Calculated properties

[GGA-PBEsol] hexagonal RuTiAs (space group P-62m), in the TiFeAs lattice: mean nearest-neighbor separation = 2.413 angstrom, ⟨d_NN⟩ (Ru site, 12-fold coordination) = 2.641 angstrom
[HSE06 hybrid DFT] Cu2CdO4 (space group I41/a), +3% biaxial strain in the (001) plane, other dimensions held: mean nearest-neighbor separation = 1.922 angstrom, minimum first-shell distance around Cu = 1.840 angstrom, longest Cu–X distance (X = first-shell neighbor) = 1.841 angstrom
[HSE06 hybrid DFT] MgGeAs2 (space group I-42d), +2.4% biaxial strain in the (100) plane, other dimensions held: mean nearest-neighbor separation = 2.516 angstrom, minimum first-shell distance around Mg = 2.657 angstrom, longest Mg–X distance (X = first-shell neighbor) = 2.662 angstrom
[r2SCAN meta-GGA] orthorhombic CuInGeS3 (space group Ama2), in the InCuSnS3 lattice: mean nearest-neighbor separation = 2.384 angstrom, ⟨d_NN⟩ (Ge site, 6-fold coordination) = 2.887 angstrom